Calculated properties

formula & system & method & Hirshfeld atomic charge of W [e] & least positive Hirshfeld charge on one trifluorophosphine ligand [e] & most positive Hirshfeld charge on one trifluorophosphine ligand [e] & Hirshfeld spin on W & lowest Hirshfeld spin population on one trifluorophosphine ligand & highest Hirshfeld spin population on one trifluorophosphine ligand \\
\hline
gaseous W(PF3)4⁺ & doublet, cation of: tetrakis(trifluorophosphine)tungsten & ωB97X-D3(BJ) & 0.20 & 0.19 & 0.21 & 0.73 & 0.02 & 0.11 \\